Computed values

compound; case; functional; remark; result
the gas-phase protolysis TiI4 + HCOOH → Ti(HCOO)I3 + HI; -; ωB97M-V//ωB97X-D3(BJ); this method missed its lab check on activation energies; enthalpy of the singlet transition state relative to the separated reactants at 298 K 24.7 kJ mol⁻¹
gas-phase reaction CH3CH2SH + Si(OH)3(Si(OH)3) → SiH(OH)3 + Si(OH)3(SCH2CH3); "second reactant: a molecular model of an oxygen vacancy, which is an Si-Si bond; surface modeled: silica"; PW6B95-D3(BJ)//ωB97X-D3(BJ); not checked against measurements; enthalpy of the singlet transition state relative to the separated reactants at 298 K 158.6 kJ mol⁻¹
vapor-phase exchange reaction of TiCl4 with SiH3N(CH3)2 yielding Ti(N(CH3)2)Cl3 and SiH3Cl; -; PW6B95-D3(BJ)//ωB97X-D3(BJ); not checked against measurements; enthalpy of the singlet transition state relative to the separated reactants at 298 K 27.1 kJ mol⁻¹
gas-phase formation of SiHCl2I and SiH3I from SiH2Cl2 and SiH2I2 via ligand exchange; -; r2SCAN-D4//ωB97X-D3(BJ); not checked against measurements; enthalpy of the singlet transition state relative to the separated reactants at 298 K 158.2 kJ mol⁻¹
the gas-phase silylation MoOF4 + SiH4 → MoO(SiH3)F3 + HF; -; ωB97M-V//ωB97X-D3(BJ) (ωB97X-V for some structures); not checked against measurements; enthalpy of the singlet transition state relative to the separated reactants at 298 K 187.7 kJ mol⁻¹
the gas-phase reaction Hf(CH3)2Cp2 + Si(NH2)4 → Hf(CH3)(NH2)Cp2 + Si(CH3)(NH2)3; "second reactant: a molecular model of an amino group; surface modeled: silicon nitride"; PBE0-D3(BJ)//ωB97X-D3(BJ); "not checked against measurements; another of the model's groups binds in the highest saddle, which may lie too low"; enthalpy of the singlet transition state relative to the separated reactants at 298 K 88.7 kJ mol⁻¹
gas-phase reaction Hf(CH3O)3Cp + HOSiH2OSiH2OH → Hf(OSiH2OSiH2OH)(CH3O)2Cp + CH3OH; "path: direct proton transfer from the second OH; second reactant: a molecular model of a pair of neighbouring silanols; surface modeled: silica"; ωB97M-V//ωB97X-D3(BJ); "not checked against measurements; the saddle lies below the separated products"; enthalpy of the singlet transition state relative to the separated reactants at 298 K -61.0 kJ mol⁻¹
gas-phase formation of SiCl3I and SiH3I from SiHCl3 and SiH2I2 via ligand exchange; -; PBE0-D3(BJ)//ωB97X-D3(BJ); not checked against measurements; enthalpy of the singlet transition state relative to the separated reactants at 298 K 175.9 kJ mol⁻¹
the gas-phase reaction Al(dmap)(CH3)2 → Al(CH3N(CH2)CH2CH(CH3)O)(CH3) + CH4; dmap: 1-dimethylamino-2-propoxide; ωB97M-V//PBE0-D3(BJ); this method missed its lab check on main-group barriers; enthalpy of activation at 298 K for a single step 245.6 kJ mol⁻¹
the gas-phase reaction Rh(EtCp)(chd) → Rh(cyclo[CH2CHCHCHCHCH]) + EtCpH; EtCpH: 1-ethylcyclopentadiene, chd: 1,3-cyclohexadiene; RPBE//PBE0-D3(BJ); "the same calculation in ωB97M-V missed its lab check on main-group barriers; the saddle lies below the separated products"; enthalpy of activation at 298 K for a single step 248.1 kJ mol⁻¹
silylation channel of the gas-phase Al(C2H5)3 + SiH4 reaction leading to Al(C2H5)2(SiH3) + C2H6; -; PBE0-D3(BJ)//ωB97X-D3(BJ); not checked against measurements; enthalpy of the singlet transition state relative to the separated reactants at 298 K 90.2 kJ mol⁻¹
gas-phase reaction Al(N(CH3)2)2(iPr-amd) → Al(CH3CH(CH2)NC(CH3)NCH(CH3)CH3)(N(CH3)2) + HN(CH3)2; iPr-amd: N,N'-diisopropylacetamidinate; CCSD(T)//PBE0-D3(BJ); the same calculation in ωB97M-V missed its lab check on main-group barriers; enthalpy of activation at 298 K for a single step 215.7 kJ mol⁻¹
gas-phase reaction Ti(N(CH3)2)4 → TiH(N(CH3)2)3 + CH3NCH2; -; RPBE//PBE0-D3(BJ); the same calculation in ωB97M-V missed its lab check on main-group barriers; enthalpy of activation at 298 K for a single step 197.6 kJ mol⁻¹
gas-phase reaction IrCl(PF3)2 + H2 → IrH(PF3)2 + HCl; -; CCSD(T)//PBE0-D3(BJ); "not checked against measurements; the saddle lies below the separated products; oxidative addition wasn't searched"; single-step enthalpy of the transition state relative to separated reactants at 298 K 41.1 kJ mol⁻¹
gas-phase reaction BMe2(NHMe) → BHMe2 + HN=CH2; -; PBE0-D3(BJ); "not checked against measurements; the saddle lies below the separated products"; "ΔH‡ (298 K), one step 256.0 kJ mol⁻¹; ΔS^‡ for one step at 298 K, 1 bar -12 J/(mol K)"
formation of Rh(C2H5)ClI(PF3)2 from RhCl(PF3)2 and CH3CH2I by gas-phase oxidative addition; -; r2SCAN-D4//ωB97X-D3(BJ); "the same calculation in ωB97M-V missed its lab check on activation energies; backside and radical paths weren't searched"; enthalpy of the singlet transition state relative to the separated reactants at 298 K -20.4 kJ mol⁻¹